## low-density a-InGaZnO4 (ρ = 4.75 g/cm³), Ga atom (bonded to 4 O; 3.33 Å from the defect) at an O vacancy (charge +2; the missing O was bonded to 1 In, 1 Ga and 1 Zn; nearest metals Zn at 2.0 Å, In at 2.3 Å, Ga at 2.9 Å, Zn at 3.2 Å and Ga at 3.3 Å)
HSE06 on r2SCAN geometries results
remark: such values missed their lab check; a learned potential made the glass
quadrupole coupling C_Q of ⁷¹Ga: 14.2 MHz